Task: estimate the HSE06 hybrid DFT result for interstitial H near the interface of amorphous Al2O3 on ZnO(11-20) (1.9 Å into the amorphous Al2O3 from interface 1, bonded to 1 O at charge +1, bonded to 1 Al at charge -1) (remark: one site in one model; this method missed its lab check).
Answer: A_iso(1H) of the atom with the highest spin population, q = 0 1034.8 MHz